First-principles data

At the HSE level, Ca4AsCl5 in Cmmm shows a computed direct gap E_g^dir of 2.84 eV.

According to HSE, CsRbSeO3 in No. 164 has a computed direct gap E_g^dir of 5.75 eV and a bandgap calculated with spin–orbit coupling (SOC) of 5.56 eV.

According to HSE, Cu2SO4 in Fddd has a computed direct gap E_g^dir of 3.07 eV.

At the HSE level, Ba2H2BrF in P3m1 shows a computed direct gap E_g^dir of 4.15 eV.

At the HSE level, Cs2HgO in No. 160 shows a computed direct gap E_g^dir of 0.63 eV.

At the HSE level, antifluorite K2PtCl6 shows a computed direct gap E_g^dir of 3.15 eV.

At the r²SCAN level, K2NaB3O6 in No. 15 shows a computed direct gap E_g^dir of 5.07 eV.

According to HSE, BaPoO3 in R3c has a computed direct gap E_g^dir of 3.36 eV and a ρ of 7.41 g/cc.

At the r²SCAN level, Li2BiInS4 in No. 15 shows a computed direct gap E_g^dir of 1.42 eV.

At the r²SCAN level, CsLiWO4 in F-43m shows a computed direct gap E_g^dir of 5.05 eV.

According to HSE, Ra2GaPN4 in No. 82 has a computed direct gap E_g^dir of 3.84 eV.

According to HSE, Sn2OClF in Cmme has a computed direct gap E_g^dir of 2.60 eV.